First-principles data

Compound, Space group, Case, experiment, Theory, Remark, Result
trigonal Sr2LaTe3, "P-3m1, trigonal", -, -, PET-MAD-S 1.6 (machine-learned potential), -, compression modulus 38 GPa
tetragonal CaLa2InO, "P4/mmm, tetragonal", "point defect Ca_La[0], 30-atom supercell, elemental reference states", -, DFT-HSE06, doubtful: it includes the strain energy of another functional's geometry, ΔE_f 0.1 eV
VCu2, I4/mmm, "(110) surface, 8.8 Å film", -, DFT-HSE06, doubtful: it includes the strain energy of another functional's geometry, surface energy 2.0 J m-2
Cd2SiGePAs3, P1, -, -, DFT-PBEsol, -, aggregate compressional wave velocity V_P 4.666 km/s; shear sound speed (polycrystalline) 2.525 km/s; elastic Debye temperature θ_D 292.5 K
orthorhombic Ba2SrAg, "Pnma, orthorhombic", "(010) surface plane, 11.1 Å thick layer", -, r²SCAN+SOC, -, mean density of states in a window of roughly ±0.2 eV centred on E_F 1.409 states/eV per atom
tetragonal Y2ZrAs3, "I4/mmm, tetragonal", -, -, DFT-r2SCAN, -, mean density of states in a window of roughly ±0.2 eV centred on E_F 0.277 states/eV per atom
tetragonal TaRu3Al2, "P4/mmm, tetragonal", "(110) surface plane, 4.3 Å thick layer", -, rVV10, -, mean density of states in a window of roughly ±0.2 eV centred on E_F 1.255 states/eV per atom
hexagonal NaGeP, "P6_3mc, hexagonal", "(11-20) surface plane, 9.0 Å thick layer", -, DFT-r2SCAN, -, surface energy 0.8 J m-2
trigonal CsPbBiCl6, "P312, trigonal", "(11-20) surface plane, 7.3 Å thick layer", -, DFT-r2SCAN, -, electron affinity (EA) 3.1 eV
monoclinic Al2Si2O7, "C2/m, monoclinic", -, Al2Si2O7 (metakaolinite): density 2.6 g/cm³ (298 K), DFT-HSE06, -, "cell length a 5.939 Å; b 8.000 Å; c 4.627 Å; crystallographic density D_x 3.447 g/cc; ⟨d_NN⟩ 1.666 Å; ∠(a, c) of the conventional cell 103.2 deg"
monoclinic HfVO4, "C2/m, monoclinic", "(100) surface plane, 6.0 Å thick layer", -, DFT-PBEsol, -, highest spin moment of any atom 0.761 μB
tetragonal MgHfPt2Sb2, "I-42d, tetragonal", -, -, LAK, doubtful: it includes the strain energy of another functional's geometry, enthalpy of formation -0.9 eV atom⁻¹
Ba2PdPH, P21/m, -, -, DFT-r2SCAN, -, mean atomic volume 26 Å³ per atom
NdBi2O4I, P4/mmm, "La substituting for Nd, 1 in 4", -, HSE12s, -, total spin moment per cell 9 μB; highest spin moment of any atom 2.850 μB
ferroelectric LiNbO3, R3c, "La substituting for Nb, 1 in 8", -, DFT (LDA), doubtful: it includes the strain energy of another functional's geometry, substitution energy E_sub 4.9 eV
tetragonal Sc2Ti2Sn2N, "I4/mmm, tetragonal", -, -, r²SCAN+rVV10, -, mean density of states in a window of roughly ±0.2 eV centred on E_F 0.726 states/eV per atom
NaBaIrH6, F-43m, "Ru substituting for Ir, 1 in 4", -, PBEsol+DMFT, -, largest local d moment surviving at long times in the paramagnet 1.036 μB; maximum short-time (τ = 0) d-shell moment 1.481 μB
orthorhombic Co5Ag3, "Cmmm, orthorhombic", -, -, N12, -, mean atomic volume 13 Å³ per atom
rhombohedral K2SrCr2O8, "R-3m, rhombohedral", -, -, DFT-r2SCAN, doubtful, direction-averaged hole mass m_h (harmonic mean) 2.662 m0
BaCaZn, -, "(100) slab, thickness: approx. 14 Å, indexing: ordered cell", -, DFT-PBEsol, -, cell length a 3.858 Å; b 13.70 Å; ⟨d_NN⟩ 3.173 Å; height difference Δz between the highest and lowest atoms 11.65 Å
PbRu2O6, P-31m, "neutral Kr interstitial, 27-atom cell", -, DFT-r2SCAN, -, greatest distance moved by any host atom 1.035 Å
monoclinic Ru5Al6, "C2/m, monoclinic", -, -, DFT-r2SCAN, -, cell length a 7.317 Å; b 12.48 Å; c 4.179 Å
tetragonal LiVN2, "I-42d, tetragonal", "point defect Ti_V, 1-in-10 replacement", -, DFT-r2SCAN, -, total spin moment per cell 1 μB; highest spin moment of any atom 0.059 μB
TiAl8, I4/mmm, "(110) surface, 12.2 Å film", -, WC, -, electron work function 4.2 eV